Formula & Symmetry & System & Theory & Result \\
\hline
ZrPt₂S₆ & C2/m & -1.5% [010] uniaxial strain & HSE06+D3 & longest S bond length in the first coordination shell 2.565 angstrom; mean transverse normal strain 0.458 % \\
Li₂PbSnS₂Se₂ & P2 & biaxially strained by +0.75% in the (001) plane & HSE06 & longest S bond length in the first coordination shell 2.489 angstrom; strain perpendicular to the (001) plane -0.679 % \\
KAuCdS₂ & P2/c & +0.5% [100] uniaxial strain & HSE06 & longest S bond length in the first coordination shell 2.623 angstrom; mean transverse normal strain -0.179 % \\
HfS₂Br₂ & C2/m & biaxially strained by +3% in the (001) plane & HSE06+D3 & longest S bond length in the first coordination shell 2.048 angstrom; strain perpendicular to the (001) plane -1.206 % \\
CH₄N₂S & P2₁/c & - & HSE06+D3 & longest S bond length in the first coordination shell 1.624 angstrom \\
S & P1̄ & - & r2SCAN+D3(BJ) & longest S bond length in the first coordination shell 2.055 angstrom \\
Cd₄Zn₂S₃Te₃ & Cm & biaxially strained by +1% in the (001) plane & HSE06 & longest S bond length in the first coordination shell 2.611 angstrom; strain perpendicular to the (001) plane -0.773 % \\
C₈H₁₆N₂O₈S₂ & P1̄ & - & HSE06+D3 & longest S bond length in the first coordination shell 1.339 angstrom \\
Al₂SeSCl₂ & Pm & +2.4% [010] uniaxial strain & HSE06+D3 & longest S bond length in the first coordination shell 2.332 angstrom; mean transverse normal strain -0.531 % \\
InSH & Pm & +2% uniaxial strain along [001] & HSE06+D3 & longest S bond length in the first coordination shell 2.526 angstrom; mean transverse normal strain -0.415 % \\
Mo₃Se₂S₂Te₂ & Cm & under 3 GPa & r2SCAN+rVV10 & longest S bond length in the first coordination shell 2.418 angstrom; relative change in volume ΔV/V0 -5.837 % \\
InPSTe₂ & Imm2 & under 2 GPa & r2SCAN & longest S bond length in the first coordination shell 2.878 angstrom; relative change in volume ΔV/V0 -9.195 % \\
ScHSSe & Cmc21 & +1% biaxial strain in the (010) plane & r2SCAN+D3(BJ) & longest S bond length in the first coordination shell 2.622 angstrom; strain perpendicular to the (010) plane -0.869 % \\
MgBeZn₄S₆ & Cm & +1% [100] uniaxial strain & HSE06 & longest S bond length in the first coordination shell 2.445 angstrom; mean transverse normal strain -0.289 % \\
Ag₄SiGeS₆ & P1 & - & r2SCAN & longest S bond length in the first coordination shell 2.617 angstrom \\
C₁₂H₂₄N₂S₂ & P1̄ & - & r2SCAN+D3(BJ) & longest S bond length in the first coordination shell 1.671 angstrom \\
Cu2HgZrS2Te2 & C2 & -1.5% uniaxial strain along [001] & HSE06 & longest S bond length in the first coordination shell 2.645 angstrom; mean transverse normal strain 0.621 % \\
chalcostibite CuSbS₂ & - & under 1.5 GPa & HSE06 & longest S bond length in the first coordination shell 2.429 angstrom; relative change in volume ΔV/V0 -2.870 % \\
C2N2S3 & Pnma & at 8 GPa & HSE06+D3 & longest S bond length in the first coordination shell 2.030 angstrom; relative change in volume ΔV/V0 -29.26 % \\
SnS & P2₁/m & biaxially strained by +3% in the (010) plane & HSE06 & longest S bond length in the first coordination shell 3.383 angstrom; strain perpendicular to the (010) plane -1.373 % \\
C₅H₄Br₂OS₂ & C2/c & under 3 GPa & r2SCAN+D3(BJ) & longest S bond length in the first coordination shell 1.762 angstrom; relative change in volume ΔV/V0 -13.76 % \\
Cu₄In₂Al₂S₆TeSe & P1 & under 0.5 GPa & HSE06 & longest S bond length in the first coordination shell 2.500 angstrom; relative change in volume ΔV/V0 -0.397 % \\
Cs₄Tl₄Te₄SeS & P1̄ & biaxially strained by -0.75% in the (001) plane & r2SCAN & longest S bond length in the first coordination shell 2.639 angstrom; strain perpendicular to the (001) plane 0.745 % \\
CS₂ & Pnma & under 2 GPa & HSE06+D3 & longest S bond length in the first coordination shell 1.540 angstrom; relative change in volume ΔV/V0 -22.69 % \\